rock-salt indium(III) nitride
functional: r²SCAN
shear modulus (Hill average): 109.6 GPa
Young's modulus (Hill average): 274.7 GPa
elastic constant C11: 292.5 GPa
elastic constant C12: 132.1 GPa
elastic constant C44: 135.1 GPa

orthorhombic Cu₃S₂Se₂Ta (space group Cmm2), ε_biax = +2% in the (001) plane, all other strains zero
functional: GGA-PBEsol
mean distance to the nearest neighbour: 2.350 Å
shortest distance from Se to its first shell of neighbours: 2.437 Å
longest distance from Se to its first shell of neighbours: 2.487 Å

hexagonal GaNd₃NiS₇ (space group P6₃)
functional: GGA-PBE
volume: 21.9 Å³/atom

spinel CdS₄Y₂ (space group Fd-3m)
functional: GGA-PBEsol
remark: doubtful
static dielectric constant: 14.3

cubic Ba₂O₆SbTa (space group Fm-3m), under 10 GPa pressure
functional: r²SCAN
volume: 14.5 Å³/atom

tetragonal AlCoCuPt (space group P4mm), fixed TiCoCuAl cell
functional: GGA-PBE
Drude plasma energy (along c): 4.569 eV
resistivity times mean free path, ρλ (mean over directions): 9.735 10⁻¹⁶ Ω m²
resistivity times mean free path, ρλ (in the basal plane): 8.152 10⁻¹⁶ Ω m²
resistivity times mean free path, ρλ (along c): 15.92 10⁻¹⁶ Ω m²

monoclinic Ir₂NiSi₄Ta (space group Pm)
functional: GGA-PBE
mean distance from the Ta site to its 15 nearest neighbours: 2.921 Å

FePtCo6 (space group P4/mmm)
functional: EAM (force field)
remark: without LO-TO splitting
highest zone-center phonon frequency: 303 cm-1

hexagonal niobium phosphide (NbP) (space group P-6m2)
functional: GGA-PBEsol
volume: 15.6 Å³/atom

In5Al3N8 (space group P3m1), on the lattice of Ga5Al3N8
functional: r2SCAN+rVV10
hole mass (harmonic mean over directions): 0.706 m_e

orthorhombic AgBiCd₂O₄ (space group Pmc2₁)
functional: GGA-PBEsol
density: 7.823 g/cm³
mean distance to the nearest neighbour: 2.162 Å
lattice constant a: 3.443 Å
lattice constant b: 12.29 Å
lattice constant c: 6.077 Å
mean distance from the Cd site to its 5 nearest neighbours: 2.417 Å

tetragonal Co₁₁Nb₅ (space group P4mm)
functional: MACE-MPA-0 (machine-learned potential)
elastic constant C44: 107.2 GPa
Poisson's ratio (Hill average): 0.338
longitudinal speed of sound in a polycrystal: 5.863 km/s
transverse speed of sound in a polycrystal: 2.902 km/s
elastic Debye temperature: 414.6 K

InAl2N3 (space group Cmc21), +2% biaxial strain in the (001) plane
functional: GGA-PBE
volume: 12.5 Å³/atom

trigonal ordered In₀.₅Ga₀.₅Sb (space group P3m1)
functional: GGA-PBE
volume: 33.3 Å³/atom

hexagonal ReSiTi (space group P-62m), +1% uniaxial strain parallel to [0001]
functional: r²SCAN
density of states within about 0.2 eV of the Fermi level: 0.227 states/eV per atom
energy relative to the unstrained cell: 1.243 meV/atom
uniaxial stress, positive in tension: 2.781 GPa

Y2ScIn3N6 (space group C2), +2.4% uniaxial strain along [001]
functional: r²SCAN
remark: doubtful
hole mass (harmonic mean over directions): 0.826 m_e